First-principles data

PBEsol predicts that a ruthenium-for-tungsten substitution in hexagonal tungsten carbide (on 1 of 18 sublattice sites) has a N(E) within ~0.4 eV of E_F of 0.134 states/eV per atom.
PBEsol predicts that a neutral Ba vacancy in BaZnIn3 (I4mm) (25-atom cell) has a N(E) within ~0.4 eV of E_F of 0.413 states/eV per atom.
HSE12 gives a neutral silver-on-aluminum antisite in AgAl (P-3) (36 atoms/cell) a N(E) within ~0.4 eV of E_F of 0.188 states/eV per atom.
vdW-DF2 gives a neutral Si vacancy (8-fold site) in Sr3Si5 (P31m) (48-atom cell) a N(E) within ~0.4 eV of E_F of 0.316 states/eV per atom.
HSE06 predicts that a neutral Ag interstitial in Mg4Pt2Ag (R-3m) (28-atom cell) has a N(E) within ~0.4 eV of E_F of 0.292 states/eV per atom.
TM predicts that a neutral lanthanum-on-platinum antisite (site 4 of 4) in CaLa3Pt8 (R3m) (48 atoms/cell) has a N(E) within ~0.4 eV of E_F of 0.519 states/eV per atom.
PBEsol predicts that MnPdNi4 (P-1) has a N(E) within ~0.4 eV of E_F of 1.261 states/eV per atom, a DOS spin polarization near E_F of -29.78 % and a largest on-site spin moment of 3.333 Bohr magnetons.
HISS gives an aluminum-for-tin substitution (5-fold site) in Sr2Rh4Sn3Sb (C222) (on 1 of 9 sublattice sites) a N(E) within ~0.4 eV of E_F of 0.355 states/eV per atom.
r2SCAN predicts that Li substituting for Cu (next to 8 Cu and 4 Ga) in AuCu5Ga2 (I4/mmm) (1 in 20) has a N(E) within ~0.4 eV of E_F of 0.284 states/eV per atom.
HSE06 gives W substituting for V in D022 VPd3 (I4/mmm) (1 in 8) a N(E) within ~0.4 eV of E_F of 0.422 states/eV per atom, a DOS spin polarization near E_F of 6.49 % and a largest on-site spin moment of 2.144 Bohr magnetons.
r2SCAN+rVV10+SOC gives a lanthanum-for-barium substitution in Ba2AuGa3Al4 (P-4m2) (on 1 of 8 sublattice sites) a N(E) within ~0.4 eV of E_F of 0.314 states/eV per atom.
r2SCAN+SOC predicts that Ti substituting for Zr in Zr2Ni2Au (P4/mbm) (1 in 12) has a N(E) within ~0.4 eV of E_F of 0.662 states/eV per atom.